First-principles data

1. intermetallic Mg₃TiRh₄ (P4/mmm): LAK mean density of states in a window of roughly ±0.2 eV centred on EF 0.350 states/eV per atom
2. ordered MgSn₀.₅Si₀.₅N₂ (I4̄2m): vdW-DF2 median energy of optical transitions 7.181 eV
3. C13H10N4Se5 (C2): r2SCAN+D3(BJ) computed smallest valence-to-conduction band gap at the same k-point 0.920 eV
4. hafnium gallium oxide (Hf₄GaO₈) (F4̄3m), -1.5% biaxial strain in the (001) plane: vdW-DF3-opt2 mean density of states in a window of roughly ±0.4 eV centred on EF 0.224 states/eV per atom